First-principles data

compound	space group	theory	remark	computed VBM–CBM gap [eV]
Rb3CdH5	I4/mcm	SCAN+rVV10	-	3.52
NbMnPt2	I4/mmm	AM05	not the ground state	0.00